HSE06 run on hafnium titanium nitride Hf2Ti2N (No. 65) finished: density of states within about 0.2 eV of the Fermi level = 0.346 states/eV per atom
PBEsol run on titanium oxide Ti6O (No. 162), [0001] axis strained uniaxially by +2% finished: density of states within about 0.2 eV of the Fermi level = 0.787 states/eV per atom, energy relative to the unstrained cell = 4.394 meV/atom, uniaxial stress, positive in tension = 4.513 GPa
vdW-DF2 run on PdSn (Pnma), +1.5% uniaxial strain along [100], other dimensions held finished: density of states within about 0.2 eV of the Fermi level = 0.263 states/eV per atom
HSE06 run on URuSb2 (P4/nmm) finished: density of states within about 0.2 eV of the Fermi level = 0.438 states/eV per atom, spin polarisation near the Fermi level = 15.76 %, largest spin moment on one atom = 2.144 μB